{"compound": "ordinary Si–Si bond with additional Cl in the vicinity of the interface of SiO2 with (001) silicon (model 2)", "system": "1.9 Å from interface 1 on the Si side", "method": "hybrid DFT (HSE06)", "remark": "one site in one model; the defect moves or rebonds away from this site; includes a wider rearrangement of the stack; its rebonding leaves an atom further out short of a bond; this method missed its lab check", "thermodynamic transition level ε(+1/0) relative to the Si valence band maximum [eV]": 0.48}
{"compound": "a-InGaO (In:Ga = 1:1)", "system": "Ga atom (neighbours O at 1.81, 1.89 and 1.91 Å; H at 1.61 Å; nearest metal In at 2.97 Å; 1.61 Å from the defect) at an O vacancy holding one H (charge -1; as H on metal; the missing O was bonded to 3 In and 1 Ga; nearest metals Ga at 1.9 Å, In at 2.4 Å, In at 2.6 Å, In at 2.7 Å and In at 3.1 Å)", "method": "HSE06 ΔSCF on r2SCAN geometries", "remark": "not checked against measurements; a learned potential made the glass; it may ionize in a larger cell; metals trap two of the electrons, and in HSE06 such forms are almost never as stable as charge +1; includes a lasting rearrangement of the glass; without the cell's charged background, about 0.2 eV higher per unit of positive charge", "Ga 2p core-level binding energy shift relative to the Ga average in the defect-free film [eV]": 0.04}
{"compound": "a-InGaO (In:Ga = 1:5)", "system": "O atom (of a hydroxyl; neighbours Ga at 2.02 Å (which has 5 O), In at 2.11 Å (5 O); H at 0.979 Å; 0.98 Å from the defect) at interstitial H (charge -1; as a hydroxyl; nearest metals Ga at 2.4 Å, Ga at 2.5 Å, In at 2.6 Å, Ga at 3.0 Å and Ga at 3.1 Å)", "method": "LAK ΔSCF on r2SCAN geometries", "remark": "a learned potential made the glass; metals trap two of the electrons, and in HSE06 such forms are almost never as stable as charge +1; without the cell's charged background, about 0.2 eV higher per unit of positive charge", "O 1s core-level binding energy shift relative to the O average in the defect-free film [eV]": 0.56}
{"compound": "bare Si0.5Ge0.5(001)-2×1", "system": "band of the Si-C stretch of CH3 bonded to Si (mixed with the wag of SiH2 bonded to C and Si; one mode per cell) at the reacting site after the step SiH3CH3(g) → SiH2CH3* + H* (at the two atoms of one dimer (bare Si and bare Si)), lateral cell size 2.5 nm²", "method": "DFT (PBEsol)", "remark": "the product may have lower forms", "harmonic frequency [1/cm]": 694}